Simulation summary

Calculations on a neutral Ti-on-Nb antisite defect in TiNb2Sb [P42/mmc] (32-site supercell, all Δμ = 0 relative to the elemental phases) with r2SCAN+SOC (remark: doubtful: it includes the strain energy of another functional's geometry) yield an E_form of -0.1 eV.
Calculations on the (11-20) ScVO3 surface [R-3] (10.3 Å thick layer) with HISS (remark: doubtful: this k-mesh is coarse for a metal) yield an E_vac − E_VBM of 4.6 eV.
With PBEsol, we obtain for a Pb atom occupying an Al lattice site in K3AlO3 [C2/m] (substitution level 1/4) a substitution energy of 6.0 eV.
Calculations on the (100) surface of ferruccite (NaBF4) [Cmcm] (3.4 Å film) with LDA yield an E_vac − E_VBM of 9.5 eV.
Calculations on a neutral Ti-on-Si antisite defect (7-fold site) in TiCoNi2Si2 [P21/m] (24-site supercell, all Δμ = 0 relative to the elemental phases) with r2SCAN-L (remark: doubtful: it includes the strain energy of another functional's geometry) yield an E_form of 1.2 eV.
Calculations on the (0001) RhNi3 surface [P63/mmc] (6.1 Å thick layer) with PBEsol+DMFT yield a computed energy band gap of 0.0 eV.
Calculations on O substituting for N in rock-salt ZrN [Fm-3m] (1 in 16) with r2SCAN yield an a of 4.590 Å, a ⟨dNN⟩ (dopant site, 6-fold coordination) of 2.390 Å and a ΔV_atom/V_atom of 0.169 %.
Calculations on CdBeZnHgTe4 [I-4] with PBEsol yield an atomic volume of 29 Å³ per atom.
Calculations on Ti4Ta4C7N [C2/m] (near configuration) with PET-OMat-S (machine-learned potential) yield an energy change ΔE on forming the pair from isolated defects of 0.011 eV.
With vdW-DF-cx, we obtain for the (001) surface of Ti4Pd4Zn [I4/mmm] (3.8 Å film) a WF of 3.6 eV.
With r2SCAN, we obtain for the (010) HgZn3SSe3 surface [Cm] (10.0 Å thick layer) an electron affinity of 4.1 eV.
With PBEsol, we obtain for the (100) Ti2VO4 surface [Fdd2] (11.8 Å thick layer) a γ_surf of 1.4 J m-2.
With LDA, we obtain for a Hg atom occupying an Al lattice site in LaZn2Al2 [I4/mmm] (substitution level 1/10) a DOS within ~0.4 eV of EF of 0.370 states/eV per atom.
Calculations on the (110) surface of FeB-type TiSi [Pnma] (4.7 Å film) with r2SCAN yield a γ_surf of 1.9 J m-2.
With SCAN+rVV10, we obtain for ZrClBr2 [Cmcm] an atomic volume of 29 Å³ per atom.
With LDA, we obtain for the (10-11) surface of Nb2Mo3 [R-3m] (11.2 Å film) a DOS within ~0.2 eV of EF of 0.851 states/eV per atom.
Calculations on the (110) surface of RbAg3Se2 [C2/m] (8.3 Å film) with r2SCAN yield a computed minimum direct band gap of 1.638 eV.
With TASK, we obtain for the (100) YPdAs surface [Pnma] (3.5 Å thick layer) an E_vac − E_VBM of 1.7 eV.
With optB86b-vdW, we obtain for Pb3S2Se [C2/c] a computed energy band gap of 0.4 eV.
With optPBE-vdW, we obtain for AgPtCu10 [I4/mmm] a DOS within ~0.4 eV of EF of 0.293 states/eV per atom and a mixing energy relative to AgCu5 and PtCu5 in the P4/mmm structure of -1.607 meV atom⁻¹.
With PET-OMAD-S+D3(BJ) (machine-learned potential), we obtain for Ga3SeS2 [Cm] a formation enthalpy of -0.7 eV per atom.
With LDA, we obtain for the (11-20) surface of Zr2Ti2C3N [R-3m] (6.3 Å film) a DOS within ~0.2 eV of EF of 0.452 states/eV per atom.
With PBEsol, we obtain for the (110) L21 HfPd2Al surface (6.7 Å thick layer) a WF of 4.1 eV.
With HSE06, we obtain for a Pb atom occupying an Ag lattice site in NaAgIn2Te4 [I-4] (substitution level 1/4) (remark: doubtful: it includes the strain energy of another functional's geometry) a substitution energy of 1.2 eV.
With GFN1-xTB (tight binding), we obtain for a neutral vacant C site (next to 3 C) in GeSiC3 [Cm] (simulation box of 50 atoms) a DOS within ~0.4 eV of EF of 0.169 states/eV per atom.
Calculations on a Sc atom occupying a Pd lattice site (site 3 of 3) in vysotskite (PdS) (substitution level 1/16) with PBEsol+DMFT yield a maximum long-time d-shell magnetic moment in the paramagnetic phase of 0.053 μB and a maximum instantaneous local moment of a d shell of 0.890 μB.
With r2SCAN, we obtain for a Ta atom occupying a Te lattice site in Ag2TeSe4 [Pbam] (substitution level 1/4) an a of 6.144 Å, a unit cell dimension b of 14.34 Å, a length of lattice vector c of 3.900 Å, a ⟨dNN⟩ (dopant site, 6-fold coordination) of 2.581 Å and a ΔV_atom/V_atom of -2.315 %.
With mBEEF, we obtain for an Au atom occupying an Ag lattice site in Mg2NiAg [Fm-3m] (substitution level 1/8) a DOS within ~0.4 eV of EF of 0.408 states/eV per atom.
With HSE12s, we obtain for Co5Ni3Ag2 [P3m1] a DOS within ~0.4 eV of EF of 0.265 states/eV per atom, a spin polarization near EF of -15.21 % and a largest local magnetic moment (spin contribution) of 2.417 μB.
Calculations on Sr2N2F [C2/c] with r2SCAN yield an atomic volume of 18 Å³ per atom.
With r2SCAN+D3(BJ), we obtain for the (100) layered perovskite NaLaTiO4 surface (7.5 Å thick layer) a γ_surf of 1.1 J m-2.
Calculations on a neutral vacant C site (next to 6 Mo) in NbMo3Al2C2 [P3m1] (simulation box of 32 atoms) with vdW-DF3-opt1 yield a DOS within ~0.4 eV of EF of 0.468 states/eV per atom.